Simulation summary

At the DFT-PBEsol level, rhombohedral Mo₂Ti₂HfN₅ (space group R3m) shows a ΔEf of -1.25 eV per atom.
At the vdW-DF-cx level, trigonal Ga₂Al₂P₃As (space group P3m1) (remark: doubtful: it includes the strain energy of another functional's geometry) shows a ΔEf of -0.45 eV per atom.
At the DFT (r2SCAN) level, monoclinic MnLiNaS₂ (space group Cm) shows a ΔEf of -1.35 eV per atom.
At the DFT (LDA) level, trigonal MoTiNbS₆ (space group P3m1) (remark: doubtful: it includes the strain energy of another functional's geometry) shows a ΔEf of -1.17 eV per atom.
According to mBEEF, tetragonal GaLi₈ (space group I4/mmm) has a ΔEf of -0.11 eV per atom.
At the DFT (LDA) level, trigonal PbZr₂SrBa₂O₉ (space group P-3m1) (remark: doubtful: it includes the strain energy of another functional's geometry) shows a ΔEf of -3.12 eV per atom.
According to SevenNet-0 (machine-learned potential), tetragonal InSc₂YN (space group P4/mmm) has a ΔEf of -1.11 eV per atom.
According to vdW-DF3-opt2, Ba2Ag3Se2Te2 (space group I4/mmm) (remark: doubtful: it includes the strain energy of another functional's geometry) has a ΔEf of -0.74 eV per atom.
According to rev-vdW-DF2, monoclinic MoSnSe₄ (space group Cm) has a ΔEf of -0.27 eV per atom.
According to DFT (r2SCAN), orthorhombic Pt₆TaHf₂Sc₃ (space group Cmmm) has a ΔEf of -1.05 eV per atom.
At the optPBE-vdW level, orthorhombic Hg₂CdSe₃ (space group F222) (remark: doubtful: it includes the strain energy of another functional's geometry) shows a ΔEf of -0.02 eV per atom.
At the PET-OMat-S (machine-learned potential) level, CoAu2AgIn2 (space group R3m) shows a ΔEf of 0.11 eV per atom.
According to rev-vdW-DF2, monoclinic PtZrSe₃Te (space group Cm) has a ΔEf of -0.73 eV per atom.
At the PET-OMAD-S (machine-learned potential) level, monoclinic SnGe₅SeTe₅ (space group Cm) shows a ΔEf of -0.15 eV per atom.
According to PET-OMAD-S (machine-learned potential), NaBaHgBi (space group F-43m) has a ΔEf of -0.61 eV per atom.
At the DFT-PBEsol level, trigonal Cu₃Sc₃SeS₅ (space group P31m) shows a ΔEf of -1.31 eV per atom.